When the point defect Cd_Ge in germanium-I (at the measured lattice, charge 0, spin 1, about C3v symmetry, nucleus: Ge with 4 Ge at 2.44 to 2.45 Å, 3.93 Å from the atom with the most spin, mean of 3 alike) is calculated with HSE06 (remark: probably depends on the cell's size; sensitive to the k-mesh; the isotropic part lacks core polarization), the ⁷³Ge Fermi contact hyperfine interaction is -1.06 MHz and the anisotropic ⁷³Ge hyperfine coupling constant b (A∥ = a + 2b) is -0.75 MHz.

When the Zr_Al–Si_Al center in wurtzite aluminum nitride in P6_3mc, #186 (charge +1, spin 1/2, about C1 symmetry, nucleus: Si with 4 N at 1.73 to 1.79 Å, part of the defect, 3.25 Å from the atom with the most spin) is calculated with PBEsol on HSE06 geometries, the Voronoi spin population of the atom is 0.015 electrons.

We ran r²SCAN+rVV10 on the band of the O-H stretch of hydrogen-bonded OH bonded to Si (one mode per cell) at the reacting site after the step O-SiMe3* + InMe3 → O-InMe2* + SiMe4 (earlier: SiMe3(NMe2) binds at O-H and loses NMe2 as HNMe2) on (101)-oriented alpha-cristobalite SiO2 with 4.9 Q3 Si-OH surface sites per nm² (slab model with a cell area of 1.6 nm²) (remark: not checked against measurements; the product may have lower forms) and found that its IR band intensity per simulation cell (electric field along the surface normal) is 5.9 km/mol.

We ran HSE06 on r²SCAN geometries on an In atom (bonded to 6 O; 3.81 Å from the defect) at an O vacancy holding two H (charge 0; as two H on metals; the missing O was bonded to 2 In and 2 Zn; nearest metals Zn at 1.9 Å, In at 2.4 Å, Zn at 2.6 Å, In at 2.8 Å and Zn at 3.0 Å) in a-In-Zn-O (cation ratio In:Zn = 1:2) (remark: such values missed their lab check, which had only other elements; a learned potential made the glass; the sign means little, as η is near 1) and found that its ¹¹⁵In nuclear quadrupole coupling constant (C_Q) is -191 MHz.

When Si on Zr's site next to a vacancy of O in monoclinic ZrO2 in P21/c (charge -1, spin 1/2, on the O site with 3 Zr at a mean 2.09 Å, about C1 symmetry, nucleus: Zr with 7 O at 2.04 to 2.29 Å, 3.41 Å from the atom with the most spin) is calculated with DD-PBE0 on HSE06 geometries (remark: the isotropic part is numerically unsure by about 3 MHz; the isotropic part lacks core polarization), the ⁹¹Zr Fermi contact term A_iso is -9.11 MHz.

We ran LAK on r²SCAN geometries on an O atom (bonded to 1 In, 1 Ga and 2 Zn; 3.58 Å from the defect) at an O vacancy holding one H (charge -1; as H on metal; the missing O was bonded to 2 In and 2 Zn; nearest metals Zn at 1.5 Å, In at 1.7 Å, Zn at 2.1 Å, In at 2.5 Å and In at 3.5 Å) in amorphous In-Ga-Zn-O (In:Ga:Zn = 2:1:3) (remark: such values missed their lab check; a learned potential made the glass; it may ionize in a larger cell; metals trap two of the electrons, and in HSE06 such forms are almost never as stable as charge +1) and found that its ¹⁷O quadrupole coupling C_Q (eQV_zz/h) is 2.52 MHz.

When the reaction Al(hfac)(CH3)* → Al(CH3)* + hfac* on Al/Cu-terminated θ-CuAl2(101) (hfac: hexafluoroacetylacetonate) is calculated with RPBE//rev-vdW-DF2 (remark: this method puts whole depositions too far uphill; the surface itself rearranges), the ΔE of reaction with adsorbates at infinite separation is 1.16 eV.

We ran HISS on W on In's site next to a vacancy of Zn in InGaZnO4 in P2/m (with its cations ordered, on the In site with 6 O neighbours at a mean 2.19 Å, net spin 1 μB at charge +2 and 0 μB at charge +1) (remark: such values missed their lab check) and found that its Eem for electron capture at q = +2 (vertical, if radiative) is 1.43 eV and its vertical optical ionization energy, hole to the valence band, initial charge state +2 is 2.61 eV.

We ran rev-vdW-DF2//r²SCAN+rVV10 on the reaction Zn(CH3)2(g) → ZnCH3* + CH3* (dissociative adsorption) at two atoms of one trimer (bare As and bare As) on clean (111)B surface of InAs with 2×2 reconstruction (1.92 nm² simulation cell) (remark: not checked against measurements) and found that its adsorption energy prior to reaction, negative for binding is -0.38 eV.

When the reaction Sb(CH3)3(g) → Sb(CH3)2* + CH3* (dissociative adsorption; Sb(CH3)2 goes to the As atom and CH3 to the Ga atom) at a threefold atom at the trench's edge and the dimer atom that it bears (bare Ga and bare As) on clean GaAs(001)-β2(2×4) (2.55 nm² cell) is calculated with HSE06-D3(BJ)//r²SCAN+rVV10 (remark: not checked against measurements), the adsorption energy prior to reaction, negative for binding is -1.54 eV and the energy of reaction, from isolated reactants to product is -1.70 eV.

When an In atom (bonded to 5 O at 2.05 to 2.26 Å; 2.3 Å from the defect's centre; 1.3 Å into the amorphous InGa3Zn2O8 from the interface) at an O vacancy with added 2 F (charge 0; 0.3 Å into the amorphous HfO2 from the interface) in a stack of amorphous HfO2 on an amorphous InGa3Zn2O8 substrate is calculated with PBEsol ΔSCF on HSE06 geometries (remark: atoms' shifts narrowly missed their lab check; one small model of the interface), the XPS binding-energy shift of In 3d from the same atom's defect-free value is 0.17 eV, the initial-state contribution to the In 3d core-level shift relative to the same atom without the defect is 0.13 eV and the contribution of final-state screening to the indium 3d XPS shift compared with the same atom without the defect is 0.04 eV.

When outward diffusion of Si at the Ta(110) surface (1.6 Si atoms/nm², from its most stable site 2.15 to 4.3 Å deep to that on the surface) is calculated with RPBE on rescaled rev-vdW-DF2 geometries (remark: not checked against measurements; metastable, as a structure with a displaced host atom lies over 1 eV lower; the saddle leads to a state with a displaced host atom; not the effective barrier, as the route passes a lower minimum that would trap the atom), the ETS − EIS without zero-point energy is 1.14 eV.

When an O atom (bonded to 1 In and 2 Ga; 3.22 Å from the defect) at interstitial H (charge +1; as a hydroxyl; nearest metals Ga at 2.4 Å, In at 2.6 Å, Ga at 2.7 Å, Ga at 2.9 Å and Ga at 3.0 Å) in a-In-Ga-O (cation ratio In:Ga = 1:5) is calculated with LAK on r²SCAN geometries (remark: such values missed their lab check; a learned potential made the glass; the sign means little, as η is near 1), the ¹⁷O quadrupole coupling C_Q (eQV_zz/h) is 2.99 MHz.

When the band of the Mo-F stretch of F bonded to Mo and Rh (the higher in wavenumber of 2 such; one mode per cell) at the reacting site after the step MoF6 → MoF5* + F* on adsorbate-free Rh(111) (slab model with a cell area of 1.0 nm²) is calculated with r²SCAN+rVV10 (remark: such values missed their lab check in r2SCAN+rVV10; the product may have lower forms), the harmonic frequency ω is 541 1/cm.

We ran HSE06 on r²SCAN geometries on an O atom (bonded to 2 In and 1 Ga at 1.89 to 2.04 Å) in a-In-Ga-O (cation ratio In:Ga = 2:1) (defect-free quenched configuration #6) (remark: such values missed their lab check; a learned potential made the glass) and found that its ¹⁷O quadrupole coupling C_Q (eQV_zz/h) is 5.89 MHz.

We ran LAK on r²SCAN geometries on a Zn atom (neighbours O at 1.92, 2.00 and 2.12 Å; H at 1.63 Å; nearest metal Ga at 2.93 Å; 1.64 Å from the defect) at an O vacancy with one H 3.8 Å away (charge -1; as H on metal; the missing O was bonded to 1 In, 1 Ga and 2 Zn; the metals nearest to the vacant site are Zn at 1.6 Å, In at 1.6 Å, Zn at 2.1 Å, Zn at 2.4 Å and Ga at 2.9 Å) in amorphous In-Ga-Zn-O (In:Ga:Zn = 1:1:4) (remark: such values missed their lab check; a learned potential made the glass; it may ionize in a larger cell; metals trap two of the electrons, and in HSE06 such forms are almost never as stable as charge +1; the sign means little, as η is near 1) and found that its zinc-67 quadrupolar coupling C_Q is 24.4 MHz and its electric field gradient asymmetry parameter is 0.88.